## Rh(111) slab with a single Cl-for-Rh substitution at 2.2 Å depth
r²SCAN+rVV10 on rescaled rev-vdW-DF2 geometries results
remark: the same calculation in rev-vdW-DF2 missed its lab check on pure metals; the slab may have a lower magnetic state
substitution energy (Cl taken from gaseous HCl minus ½ H2, Rh returned to solid Rh): 3.56 eV
segregation energy (from the like site 4.3 Å deep, negative if this site is favored): -0.08 eV

## W in place of one Si atom 5.1 Å below the Si-terminated C49-TiSi2(021) surface, axes a < c < b
BEEF-vdW on rescaled rev-vdW-DF2 geometries results
remark: the same calculation in rev-vdW-DF2 missed its lab check on pure metals; the real surface would probably be partly covered by its own adatoms
substitution energy (W taken from solid W, Si returned to solid Si): 2.56 eV

## Ru(10-10) slab with a single Br-for-Ru substitution at 0.7 Å depth, Br relaxes off the site
rev-vdW-DF2 results
remark: this method missed its lab check on pure metals
substitution energy (Br taken from gaseous HBr minus ½ H2, Ru returned to solid Ru): -0.77 eV
segregation energy (from the like site 4.6 Å deep, negative if this site is favored): -5.02 eV

## As in place of one Si atom 4.5 Å below the Mo/Si-terminated tetragonal MoSi2(110) surface
r²SCAN+rVV10 on rescaled rev-vdW-DF2 geometries results
remark: the same calculation in rev-vdW-DF2 missed its lab check on pure metals
substitution energy (As taken from gaseous AsH3 minus 3/2 H2, Si returned to solid Si): 0.20 eV

## Ru substituting for one Ni atom at a depth of 3.3 Å in Ni/Si-terminated NiSi(010), axes b < a < c
BEEF-vdW on rescaled rev-vdW-DF2 geometries results
remark: the same calculation in rev-vdW-DF2 missed its lab check on pure metals
substitution energy (Ru taken from solid Ru, Ni returned to ferromagnetic solid Ni): 0.01 eV
segregation energy (from the like site 5.0 Å deep, negative if this site is favored): -0.02 eV

## substitutional Si atom in the topmost atomic layer of the stepped Mo(321) surface
RPBE on rescaled rev-vdW-DF2 geometries results
remark: the same calculation in rev-vdW-DF2 missed its lab check on pure metals
substitution energy (Si taken from solid Si, Mo returned to solid Mo): -1.83 eV
segregation energy (from the like site 4.0 Å deep, negative if this site is favored): -1.48 eV

## Al-terminated Al3Ta(110) slab with S substituted at one Al site 1.1 Å below the surface, S relaxes off the site
r²SCAN+rVV10 on rescaled rev-vdW-DF2 geometries results
remark: the same calculation in rev-vdW-DF2 missed its lab check on pure metals
substitution energy (S taken from gaseous H2S minus H2, Al returned to solid Al): 0.72 eV
segregation energy (from the like site 4.0 Å deep, negative if this site is favored): -0.92 eV

## Al-terminated RuAl(100) slab with Zr substituted at one Al site 5.8 Å below the surface
r²SCAN+rVV10 on rescaled rev-vdW-DF2 geometries results
remark: the same calculation in rev-vdW-DF2 missed its lab check on pure metals
substitution energy (Zr taken from solid Zr, Al returned to solid Al): -0.07 eV

## Ni in place of one Si atom 1.5 Å below the Si-terminated CoSi2(111) surface
RPBE on rescaled rev-vdW-DF2 geometries results
remark: the same calculation in rev-vdW-DF2 missed its lab check on pure metals; the thin clean slab is slightly more stable with its upper planes slid
substitution energy (Ni taken from ferromagnetic solid Ni, Si returned to solid Si): 0.77 eV
segregation energy (from the like site 6.1 Å deep, negative if this site is favored): 0.14 eV